Compound & Space group & Theory & Density of states at the Fermi energy [per eV per atom] \\
\hline
UCuSb$_{2}$ (uranium copper antimonide) & P2$_{1}$/m, No. 11 & r2SCAN meta-GGA & 0.42 \\
LaAu$_{3}$Si$_{2}$ (lanthanum gold silicide) & C2/m, No. 12 & r2SCAN meta-GGA & 0.32 \\
Ni13Ga2 & P-1 & r2SCAN meta-GGA & 1.02 \\
Ti-Zn-In compound Ti$_{5}$Zn$_{2}$In & I4/mmm, No. 139 & r2SCAN meta-GGA & 0.57 \\
SrLaRu$_{2}$Si$_{2}$ (strontium lanthanum ruthenium silicide) & P4mm, No. 99 & r2SCAN meta-GGA & 0.60 \\
Mg5Ag6Ge & Immm & r2SCAN meta-GGA & 0.25 \\
Mn-Ni-Rh compound Mn$_{6}$NiRh & P4/mmm, No. 123 & r2SCAN meta-GGA & 0.48 \\
Sr-La-Al compound SrLa$_{3}$Al$_{8}$ & R3m, No. 160 & r2SCAN meta-GGA & 0.65 \\
BiSn$_{5}$Te$_{4}$ (bismuth tin telluride) & I4/mmm, No. 139 & r2SCAN+rVV10 & 0.21 \\
Mo4FeB3 & I4/mcm & r2SCAN meta-GGA & 0.47 \\
Sc-Ni-Rh-Pt compound ScNiRhPt & Pmmm, No. 47 & r2SCAN meta-GGA & 0.64 \\
V12PdSi3 & Pmmm & r2SCAN meta-GGA & 1.04 \\
Zr-Au-Zn compound Zr$_{2}$Au$_{6}$Zn & C2/m, No. 12 & r2SCAN meta-GGA & 0.35 \\
Gd-Cu compound GdCu$_{5}$ & F-43m, No. 216 & r2SCAN meta-GGA & 0.46 \\
Sc-Hf-Ru compound ScHf$_{4}$Ru$_{5}$ & P4/mmm, No. 123 & r2SCAN meta-GGA & 0.23 \\
Sc$_{2}$AsTe & R3m, No. 160 & r2SCAN meta-GGA & 0.58 \\
Y-Pt-Zn compound Y$_{4}$PtZn$_{3}$ & P4/mmm, No. 123 & r2SCAN meta-GGA & 0.70 \\
Sr-Ir-Cu-Ga compound Sr$_{2}$IrCu$_{3}$Ga$_{4}$ & P-4m2, No. 115 & r2SCAN meta-GGA & 0.47 \\
La$_{5}$As$_{4}$S & Immm, No. 71 & r2SCAN+rVV10 & 0.24 \\
C6ON2S4F & Cmc21 & r2SCAN+rVV10 & 0.23 \\
La-Pt-Au compound La$_{3}$Pt$_{8}$Au & R3m, No. 160 & r2SCAN meta-GGA & 0.56 \\
Co-Rh compound Co$_{3}$Rh$_{2}$ & Immm, No. 71 & r2SCAN meta-GGA & 0.72 \\
Sr-Ca-Al-Sn compound SrCa$_{4}$Al$_{5}$Sn & P-6m2, No. 187 & r2SCAN meta-GGA & 0.37 \\
Ag-Au-Zn compound Ag$_{5}$Au$_{4}$Zn$_{2}$ & P2/m, No. 10 & r2SCAN meta-GGA & 0.26 \\